Simulation summary

AlGa$_{4}$PSb$_{4}$ (space group R3m), substitutional Si impurity at the Ga site (SiGa) (site 3 of 4), substituted fraction x = 1/12 | N12 | substitution energy: 1.20 eV
NiCaBa$_{3}$ (space group R-3m), substitutional Fe impurity at the Ni site (FeNi), substituted fraction x = 1/7 | DFT-HSE06 (remark: doubtful: it includes the strain energy of another functional's geometry) | substitution energy: 1.55 eV
Al$_{6}$PtY$_{2}$Ge$_{4}$ (space group R-3m), substitutional Zn impurity at the Ge site (ZnGe) (7-fold site), substituted fraction x = 1/16 | DFT-HSE06 (remark: doubtful: it includes the strain energy of another functional's geometry) | substitution energy: 1.08 eV
dititanium carbide (space group I4$_{1}$/amd), substitutional Na impurity at the Ti site (NaTi), substituted fraction x = 1/16 | rev-vdW-DF2 (remark: doubtful: it includes the strain energy of another functional's geometry) | substitution energy: 3.95 eV
CuNi$_{2}$Co (space group P4/mmm), substitutional Pd impurity at the Cu site (PdCu), substituted fraction x = 1/8 | SevenNet-0 (machine-learned potential) | substitution energy: -0.30 eV
Cu2In (space group Fd-3m), Ga substituting for In, 1 in 8 | r2SCAN+SOC | substitution energy: 0.24 eV
TiO (space group P-62m), Pb substituting for Ti (3-fold site), 1 in 18 | r2SCAN+SOC (remark: doubtful: it includes the strain energy of another functional's geometry) | substitution energy: 5.15 eV
CrMo$_{7}$N$_{8}$ (space group P3m1), substitutional In impurity at the Mo site (InMo) (site 3 of 3), substituted fraction x = 1/14 | MACE-MPA-0 (machine-learned potential) (remark: doubtful) | substitution energy: 4.36 eV